1. altaite (PbTe), carriers: electrons: HSE06 with spin-orbit coupling where it matters, at 300 K density of states effective mass for electrons m<sub>de</sub> with the HSE06 hybrid functional 0.14 mₑ
2. Co<sub>2</sub>RuGa (space group #225): r2SCAN calculated band gap 0.0 eV
3. InAsSe (space group #62), (401) surface: r2SCAN+rVV10 E<sub>surf</sub> 0.6 J/m^2
4. Rb2Sn2O3 (space group R-3m): r2SCAN+rVV10 elastic shear modulus 24 GPa, Young's modulus (Y) 59 GPa
5. NbSeSCl<sub>2</sub> (space group #12), carriers: electrons: HSE06 smallest principal electron effective mass (HSE06) 0.31 mₑ, largest principal electron effective mass (HSE06) 8.82 mₑ, assured electron DOS mass m<sub>de</sub> calculated with the HSE06 hybrid functional 2.41 mₑ, HSE06 conduction-band complexity factor 5, assured electron complexity factor (HSE06) 5, minimum vertical separation between the two lowest conduction bands near the CBM (HSE06) 0.59 eV
6. Cu<sub>2</sub>ZnGeTe<sub>3</sub>S (space group #8): Boltzmann equation in r2SCAN proportion of the phonon thermal conductivity due to interband tunnelling at room temperature in r2SCAN 1.05 %, mean relative phonon linewidth at room temperature (r2SCAN) 1.5 %
7. Li<sub>4</sub>Pt<sub>3</sub>Zn<sub>2</sub> (space group #66), (100) surface: r2SCAN+rVV10 work function 3.1 eV
8. Al<sub>2</sub>Mo<sub>3</sub>O<sub>12</sub> (space group #60), gap: HSE06, wavelength: 193, period: 100, width: 30, height: 100: r2SCAN with the gap of HSE06, with independent particles film RI at 193 nm 2.24, 193 nm k value of the film 1.18
9. In<sub>4</sub>SnS<sub>8</sub> (space group #160): strained cells' stresses (r2SCAN+rVV10) longitudinal modulus used as AMSET input 90 GPa
10. YMoN3 (space group C2/c), (110) surface: r2SCAN+rVV10 IP 5.5 eV
11. Dy<sub>2</sub>CO (space group #166), (10-14) surface: r2SCAN work function 3.0 eV
12. Sc<sub>5</sub>Pt<sub>2</sub>Sb (space group #140), (114) surface: r2SCAN E<sub>surf</sub> 1.2 J/m^2